DFT-r2SCAN run on SrPtZnGe2 (I-4m2) finished: per-atom electron population of the occupied Pt(5d) states = 9.2, centroid of the occupied Pt 5d PDOS (EF = 0) = -3.40 eV, per-atom electron population of the occupied Zn(3d) states = 10, centroid of the occupied Zn 3d PDOS (EF = 0) = -7.66 eV, per-atom electron population of the occupied Ge(4s) states = 1.6, centroid of the occupied Ge 4s PDOS (EF = 0) = -8.89 eV
r2SCAN+U+rVV10 run on Ti2I5Br (Amm2) finished: per-atom electron population of the occupied Ti(3d) states = 2.6, occupied Ti 3d band centre relative to the VBM = -1.95 eV, per-atom electron population of the occupied I(5p) states = 5.3, occupied I 5p band centre relative to the VBM = -2.07 eV, per-atom electron population of the occupied Br(4p) states = 5.4, occupied Br 4p band centre relative to the VBM = -3.14 eV
r2SCAN+rVV10 run on Mg4GeSe6 (Cc) finished: per-atom electron population of the occupied Ge(4s) states = 1.2, occupied Ge 4s band centre relative to the VBM = -9.60 eV, per-atom electron population of the occupied Ge(4p) states = 2.4, per-atom electron population of the occupied Se(4p) states = 5.1, occupied Se 4p band centre relative to the VBM = -2.03 eV
r2SCAN+U run on FeF2 (Pbca) finished: per-atom electron population of the occupied Fe(3d) states = 6.1, occupied Fe 3d band centre relative to the VBM = -3.28 eV, per-atom electron population of the occupied F(2p) states = 5.7, occupied F 2p band centre relative to the VBM = -5.32 eV
DFT-r2SCAN run on Co3Ca4C5 (P-1) finished: per-atom electron population of the occupied Co(3d) states = 7.8, occupied Co 3d band centre relative to the VBM = -2.03 eV, per-atom electron population of the occupied C(2p) states = 3.5, occupied C 2p band centre relative to the VBM = -4.44 eV
DFT-r2SCAN run on PtMn2MoN (P4/mmm) finished: per-atom electron population of the occupied N(2p) states = 4.2, centroid of the occupied N 2p PDOS (EF = 0) = -6.42 eV
DFT-r2SCAN run on AuLa2Ge2 (C2/m) finished: per-atom electron population of the occupied La(5d) states = 2.1, centroid of the occupied La 5d PDOS (EF = 0) = -2.31 eV, per-atom electron population of the occupied La(4f) states = 0.2, centroid of the occupied La 4f PDOS (EF = 0) = -1.82 eV, per-atom electron population of the occupied Au(5d) states = 9.5, centroid of the occupied Au 5d PDOS (EF = 0) = -5.29 eV
r2SCAN+rVV10 run on GaGeI3 (Cmcm) finished: per-atom electron population of the occupied Ga(4s) states = 2.0, occupied Ga 4s band centre relative to the VBM = -3.71 eV, per-atom electron population of the occupied Ga(4p) states = 1.1, per-atom electron population of the occupied Ge(4s) states = 2.0, occupied Ge 4s band centre relative to the VBM = -6.76 eV, per-atom electron population of the occupied Ge(4p) states = 1.9